Simulation summary

According to HSE06, OsZn15O16 (space group P1) has a calculated band gap of 1.6 eV.
According to r2SCAN, gamma-Nb5Si3 has a share of the equilibrium shape on {0001} of 0.7 %.
At the r2SCAN level, MgCdZn2S4 (space group I-42m) shows a binding energy of a hydrogen-like donor of 49.1 meV, an orbital radius of a hydrogen-like donor of 18.0 Å and a static permittivity that screens a point charge of 8.1.
At the r2SCAN level, the (110) surface of FeB-type HfSi (space group Pnma) shows a surface energy of 1.9 J/m2.
According to RPBE, Ir2Y4Cl(0001) surface (space group R-3m) has an adsorption energy of whole N2 in RPBE of -0.24 eV.
According to r²SCAN+rVV10, Cd2PbCl6 (space group P-31m) has a volume of 27 Å³/atom.
At the r2SCAN level, MgCr2S4 (space group Fd-3m) shows a shear modulus of 36 GPa and a Young's modulus of 95 GPa.
At the r2SCAN level, DyMnSi (space group Pnma) shows a formation energy of -0.7 eV/atom.
At the r2SCAN level, AlTa3(100) surface (space group Pm-3n) shows a surface energy of 2.5 J/m2.
At the r2SCAN level, the (01-1) surface of Bi8In4Nb3TcO28 (space group P1) shows a surface energy of 0.8 J/m2.
According to r2SCAN, TiCo2Be (space group Fm-3m) has a bulk modulus of 209 GPa.
According to r2SCAN, the (010) surface of Lu16O15Se8S (space group Cm) has a surface energy of 0.9 J/m2.